## interstitial O near the orthorhombic Hf₀.₅Zr₀.₅O₂(100)/amorphous Al₂O₃ interface, depth of 4.1 Å in amorphous Al₂O₃ from interface 1, 3 Al neighbor(s) in charge state 0, 3 Al neighbor(s) in charge state -2
DFT-HSE06 results
remark: one site in one model; a metastable level; its depth differs with its charge; this method missed its lab check; includes rebonding
Franck–Condon level for the -1 → -2 charge change, measured up from the VBM of orthorhombic Hf₀.₅Zr₀.₅O₂: 4.37 eV
Franck-Condon shift in the final state of the -1 → -2 charge transition: 2.67 eV
mass-weighted structural difference between the equilibrium geometries in charge states -1 and -2: 15.4 amu^½ Å

## interstitial O near the orthorhombic Hf₀.₅Zr₀.₅O₂(100)/amorphous SiO₂ interface, depth of 4.4 Å in amorphous SiO₂ from interface 1, 2 Si neighbor(s) in charge state 0, 2 Si neighbor(s) in charge state -2
DFT-HSE06 results
remark: one site in one model; the defect moves or rebonds away from this site; this method missed its lab check; includes rebonding
Franck–Condon level for the -1 → 0 charge change, measured up from the VBM of orthorhombic Hf₀.₅Zr₀.₅O₂: 0.33 eV
Franck-Condon shift in the final state of the -1 → 0 charge transition: 2.70 eV
mass-weighted structural difference between the equilibrium geometries in charge states 0 and -1: 6.9 amu^½ Å